B19′ TiPd, (010) surface, 9.0 Å thick film / EAM (force field) (remark: doubtful) / surface energy: 1.39 J/m²
LaAuSn (F-43m), (110) surface, 7.3 Å thick film / r²SCAN / surface energy: 1.10 J/m²
LiAgSO4 (I-4), (100) surface, 10.1 Å film / MS0 (remark: doubtful: it includes the strain energy of another functional's geometry) / surface energy: 0.32 J/m²
Sr2Ir2Sn (C2/c), (010) surface, 9.1 Å thick film / PET-OMAD-S (machine-learned potential) / surface energy: 0.95 J/m²
Ba4SbBr5 (C2/m), (010) surface, 9.8 Å thick film / r²SCAN / surface energy: 0.35 J/m²
MoPd8 (I4/mmm), (110) surface, 11.6 Å film / TM (remark: doubtful: it includes the strain energy of another functional's geometry) / surface energy: 1.96 J/m²
BaHgAsF (P4/nmm), (100) surface, 4.4 Å film / r²SCAN / surface energy: 0.53 J/m²
Ba2ZnAl (R3m), (11-20) surface, 8.9 Å film / GGA-PBEsol / surface energy: 0.55 J/m²
Ca2RuH6 (Fm-3m), (111) surface, 8.2 Å thick film / HSE12s (remark: doubtful: it includes the strain energy of another functional's geometry) / surface energy: 0.56 J/m²
BaMg2Sn2 (P4/nmm), (100) surface, 7.3 Å thick film / HSE (remark: doubtful: it includes the strain energy of another functional's geometry) / surface energy: 0.73 J/m²
BaCaZnIn (F-43m), (110) surface, 13.9 Å thick film / GGA-PBEsol / surface energy: 0.58 J/m²
Cu3Sn (I4/mmm), (100) surface, 5.7 Å film / PET-MAD-S 1.6 (machine-learned potential) / surface energy: 1.14 J/m²